First-principles data

CdTe (cadmium telluride) (No. 216) (in uniaxial strain normal to (110), lateral lattice held) was studied in r2SCAN, where its interatomic distance of the most elongated Cd-Te neighbor pair at 0% strain in tension equals 2.838 Å, its interatomic distance of the most elongated Cd-Te neighbor pair at 1.2% strain in tension equals 2.852 Å, its interatomic distance of the most elongated Cd-Te neighbor pair at 3% strain in tension equals 2.874 Å, its interatomic distance of the most elongated Cd-Te neighbor pair at 6% strain in tension equals 2.917 Å, its interatomic distance of the most elongated Cd-Te neighbor pair at 9% strain in tension equals 2.967 Å and its interatomic distance of the most elongated Cd-Te neighbor pair at 12% strain in tension equals 3.022 Å.